The reaction Ta(NtBu)(NMe2)3 → Ta(NtBu)(NMe2)2* + NMe2* (Ta(NtBu)(NMe2)3 = (tert-butylimido)tris(dimethylamido)tantalum) at a full inhibitor layer of aniline (bound by aniline → C6H6N* + ½ H2; 2.0 per nm²), less one molecule per cell, on clean W(110) (1.48 nm² cell, gas at 10 Pa) was studied in transition-state theory on rev-vdW-DF2//r2SCAN+rVV10 (remark: not checked against measurements; an unconfirmed saddle; with estimated vibrations), where its Arrhenius E<sub>a</sub> of the reaction from the adsorbed state at 250 °C equals 0.23 eV, its log10(k/s⁻¹) from the adsorbed state at 250 °C equals 10.9, its log k<sub>b</sub> (base 10, backward reaction, s⁻¹) at 250 °C equals 11.5 and its log₁₀ of the forward reaction rate per surface site (s⁻¹) at 250 °C, back reaction ignored equals 4.1.
Within transition-state theory on rev-vdW-DF2//r2SCAN+rVV10, the reaction O-H* + MoCp2H2 → O-MoH(C5H5)2* + H2 (MoCp2H2 = bis(cyclopentadienyl)dihydridomolybdenum) on model SiOCH: methylated a-SiO<sub>2</sub>, 2.8 Si-CH<sub>3</sub> nm⁻², 1.4 OH nm⁻² (1.45 nm² cell, gas at 10 Pa) (remark: this method missed its lab check on sticking probabilities; one patch of a glass that a learned potential made; the slab may have a lower form; with estimated vibrations) is found to have an Arrhenius E<sub>a</sub> of the reaction from the adsorbed state at 250 °C of 1.76 eV, a log10(k/s⁻¹) from the adsorbed state at 250 °C of -4.6, a log k<sub>b</sub> (base 10, backward reaction, s⁻¹) at 250 °C of -2.8 and a log10 of the probability of reaction per gas-surface collision at 250 °C of -15.3.